compound; system; functional; remark; result
CoCp(CO)2 adsorbed on aminated monoclinic HfO2(001), with 3.8 bridging NH2 and 3.8 bridging OH per nm²; coverage 0.95 per nm², reacted: CoC7H7NO2 (with NH2 from the surface, on Hf); HSE06-D3//r²SCAN+rVV10; "not checked against measurements; the surface is metastable, as it has a lower form; other products may be lower"; reactive adsorption energy from the gas (negative if exothermic) -0.82 eV
(101) surface of α-cristobalite SiO₂ with a single-silanol density of 4.9 nm⁻²; "S atom (in C6H17HfN2S; bonded to H and Hf; accepting an H bond from O) of the adsorbed product of the step O-Hf(NEtMe)3* + H2S → O-Hf(NEtMe)2(SH)* + HNEtMe (earlier: Hf(NEtMe)4 binds at O-H and loses NEtMe as HNEtMe), surface coverage 0.61 nm⁻²"; r²SCAN on r²SCAN+rVV10 geometries; the product may have lower forms; "Bader charge of S (ground state) -0.55 e; Bader charge of S (with the core hole, counting its charge) -0.30 e; adsorbate's gain of Bader electrons with the core hole (which overstates the charge transfer) 0.14"